## the reactant complex of the gas-phase oxidative addition Rh(CH2CHCH2)(CO) + HI → RhH(CH2CHCH2)I(CO), singlet
ωB97X-D3(BJ) results
ΔS(298 K, 1 bar) relative to separated reactants: -137.4 J/(mol K)
total Hirshfeld charge of the reactant 1 fragment: -0.17 e

## bare RuAl(110), surface Ru atom (bonded to 6 Al and 4 Ru, and to 2 C of the adsorbate; 0.2 Å above the adsorbate-free surface's top heavy atom; one of 2 alike) beside intact adsorbed CpH, coverage 1.00 per nm²
PBEsol ΔSCF on r2SCAN+rVV10 geometries results
remark: its lab check passed, but had no case like this; its calibration, in a metal, may not carry over
Ru 3d5/2 core-electron binding energy (CEBE) from E_F on a scale anchored to one measured line: 278.96 eV

## an isolated pair of neutral K and Ru atoms, lowest electronic state found, relative to the separate atoms
scalar-relativistic Hartree-Fock results
remark: not checked against measurements
energy relative to the separated atoms at R = 2 Å: 3.681 eV
energy relative to the separated atoms at R = 2.2 Å: 2.126 eV
energy relative to the separated atoms at R = 2.4 Å: 1.247 eV
energy relative to the separated atoms at R = 2.6 Å: 0.690 eV

## tetragonal polymorph (P42/nmc) of ZrO2 alloyed with germanium on 12.5% of the metal sites with the solute atoms clustered next to one another, relaxed lattice, Zr28Ge4O64 simulation cell
HSE06 on r2SCAN+rVV10 geometries results
remark: the same calculation in r2SCAN+rVV10 missed its lab check
energy difference from the polar Pca2_1 phase, E − E(Pca2_1): -1.7 meV per formula unit

## monoclinic HfO2 (space group P21/c), Al on Hf's site next to Al on Hf's site, charge 0, atom: Al with 6 O at 1.83 to 2.20 Å, part of the defect
HSE06 ΔSCF on r2SCAN geometries results
remark: such values missed their lab check, which had only other elements
Al 2p BE shift referenced to the aluminum-on-hafnium defect with charge -1: -0.46 eV

## monoclinic ZrO2, Os-for-Zr substitution, spin state with total moment 2 μB for defect charge 0 and 1 μB for defect charge -1
HISS results
remark: the host also self-traps holes; such values missed their lab check
emission linewidth at 0 K for hole capture by the -1 charge state: 0.54 eV

## bare Cu(111) against SiOCH (modelled by methylated amorphous SiO2 with 2.8 Si-CH3 and 1.4 OH per nm²), initial uptake of bis(cyclopentadienyl)cobalt after the inhibitor acetylacetone (enol) (100 Pa; a full layer wherever it stays), under 10 Pa of precursor
transition-state theory on rev-vdW-DF2//r2SCAN+rVV10 (no better than guessing on published processes) results
remark: this method missed its lab check on sticking probabilities; first steps on ideal surfaces, not a film's selectivity; one patch of a glass that a learned potential made; the slab may have a lower form; this approach missed its lab check on selectivity; uptake on Cu(111) is rough
log10 of the relative uptake rate on Cu(111) versus SiOCH at 150 °C: 10.5
log10 of the relative uptake rate on Cu(111) versus SiOCH at 250 °C: 7.4
log10 of the relative uptake rate on Cu(111) versus SiOCH at 350 °C: 5.4

## fluorinated bixbyite In2O3(111), with 3.4 F per nm², ligand transfer F* + BCl3 → Cl* + BFCl2, which hands Cl to a top In atom (originally bonded to 3 O and 3 F), 1.78 nm² cell
ωB97M-V//r2SCAN+rVV10 results
remark: not checked against measurements
adsorption energy before reaction (negative if bound): -1.85 eV
net reaction energy including product desorption, relative to the separated reactants: -1.04 eV
ΔE_rxn (separated reactants → adsorbed products, before desorption): -1.27 eV
ΔE_des of the gaseous product: 0.23 eV

## ligand substitution in water (C2O4²⁻ + [Ru(H2O)6]³⁺ ⇌ [Ru(C2O4)(H2O)4]⁺ + 2 H2O), ligand, in any protonation state: oxalate
PBE0-D3(BJ)/SMD//B3LYP-D4 with 12 explicit outer waters results
remark: the same calculation in ωB97M-V/SMD missed its lab check; the method's mean absolute error on like measurements is 2.2 log units
log K for binding at 25 °C: 13.9

## gaseous TaH
ωB97M-V//PBE0-D3(BJ) results
remark: spin-orbit coupling is treated only roughly; a ground state's spin is unsure
ground-state 2S+1: 3

## wurtzite GaN (space group P63mc), Li on Ga's site, in its lowest form at each charge
DD-r2SCAN results
remark: not checked against measurements
V_rel (q = 0): 3.6 Å³
rate of change of formation energy with (001) in-plane biaxial tensile strain at charge 0: -93 meV/%
lowest slope of formation energy vs. tensile strain among defect orientations, uniaxial stress along [100], charge 0: -55 meV/%
strain derivative of the defect formation energy for uniaxial stress along [100] (tensile strain positive), charge state 0, maximum over defect orientations: -19 meV/%

## Ti2AlC (space group P63/mmc), B migration by the interstitial mechanism, in the fastest direction, within the (001) plane
r2SCAN+rVV10 + harmonic transition-state theory on rescaled r2SCAN geometries and vibrations results
remark: not checked against measurements
common logarithm of the diffusion constant in m² s⁻¹ at 100 °C: -21.3
common logarithm of the diffusion constant in m² s⁻¹ at 400 °C: -14.5
common logarithm of the diffusion constant in m² s⁻¹ at 800 °C: -11.4
diffusion activation energy Q (from the slope of the Arrhenius plot at 400 °C): 1.12 eV
common logarithm of the diffusion frequency factor D₀ in m²/s at 400 °C: -6.1